Simulation summary

Compound & Case & Method & Remark & Result \\
\hline
In2O3:I (Ia-3, [I] = 4.8×10²⁰ cm⁻³, 1.04% of O sites) & periodic array of neutral dopants, at the undoped r2SCAN lattice, no spin-orbit coupling & LAK on r2SCAN geometries & not checked against measurements & host-core-aligned shift of the valence band maximum (VBM) with doping -0.017 eV; valence-band-edge spectral weight after doping 94 %; I character of the VBM 1.9 %; conduction-band shift ΔE_c relative to the undoped crystal, aligned at the host cores 0.018 eV; unfolded spectral weight of the conduction band minimum 98 %; iodine character of the conduction band edge 0.7 % \\
anatase-type TiO2–HfO2 superlattice with (001) stacking & 5 and 1 cation planes in turn, stress-free, space group C2221, the ideal anatase cell's axes a ≤ b & DFT-LDA & the same calculation in PBEsol on the r2SCAN+rVV10 structure missed its lab check & optical dielectric constant ε_opt (E ∥ a) 6.45; high-frequency dielectric constant along b 6.45; ε^∞_cc 5.77 \\
N on O's site with added F near the interface of amorphous HfO2 on amorphous In2O3 & 5.5 Å into the amorphous In2O3 from interface 1 & HSE & one site in one model; one charge is only metastable; the glass itself may hold the carrier; includes a wider rearrangement of the stack; an unsure charge correction; this method missed its lab check & (+4/+3) charge transition level above the a-In2O3 VBM 3.03 eV \\
reaction AlH2(N(CH3)2)* → AlH2* + N(CH3)2* on Al-terminated D023-ZrAl3(110) & - & rev-vdW-DF2 & this method puts whole depositions too far uphill & energy of reaction with all species adsorbed separately 0.05 eV \\
p(2×2) asymmetric-dimer reconstruction of clean Si(100) & Pt atom (bonded to 5 C, and to Si of the surface) of intact adsorbed Pt(MeCp)Me3, coverage 0.85 per nm² & r2SCAN ΔSCF on r2SCAN+rVV10 geometries & not checked against measurements; partly dissociated, with a bond stretched by over 18%; at best metastable, as a reacted form is lower; less sure for a transition metal in a compound & core-level Pt 4f7/2 binding-energy shift (relative to Pt bonded to 8 C in gaseous Pt(MeCp)Me3) -0.92 eV; initial-state part of the Pt 4f7/2 shift (relative to Pt bonded to 8 C in gaseous Pt(MeCp)Me3) 0.93 eV; final-state (screening) part of the Pt 4f7/2 shift (relative to Pt bonded to 8 C in gaseous Pt(MeCp)Me3) -1.85 eV \\
gaseous SnCl3(OEt) & name: trichloro(ethoxo)tin & binary-encounter-Bethe (BEB) theory on G0W0 levels//ωB97X-D3(BJ) & not checked against measurements & electron kinetic energy at the ionisation cross-section peak (E_peak) 72 eV \\
SrTiO3 (amorphous) & reaction Sr-O + NH3 → Sr-NH2 + H-O of one molecule with one Sr-O bond, at one 2.5 Å bond picked as typical, with the attacked Sr bonded to 8 O, and the leaving O to 1 Ti and 4 Sr at angles of 87°, 95°, 104° and 105° to the bond & PBE0-D3(BJ) on r2SCAN+rVV10 geometries & barely checked against measurements; a learned potential made the glass; other bonds change too; probably about 0.2 eV too low, to judge by coupled cluster on molecules; the search is unsure in glasses with a metal; includes the molecule's move from another atom, where it may react more easily; the attacked bond doesn't fully break & activation energy relative to the molecule's lowest-energy state next to the bond 1.48 eV \\
a-In–Ga–Zn–O with cation ratio In:Ga:Zn = 5:1:6 & In atom (bonded to 6 O; 3.24 Å from the defect) at an O vacancy with one H 3.3 Å away (charge -1; as H on metal; the missing O was bonded to 2 In and 2 Zn; the metals nearest to the vacant site are In at 1.6 Å, Zn at 1.8 Å, Zn at 2.0 Å, Zn at 2.3 Å and Zn at 3.6 Å) & r²SCAN & such values missed their lab check, which had only other elements; a learned potential made the glass; it may ionize in a larger cell; metals trap two of the electrons, and in HSE06 such forms are almost never as stable as charge +1 & C_Q(¹¹⁵In) -129 MHz; asymmetry parameter of the nuclear quadrupole interaction 0.44 \\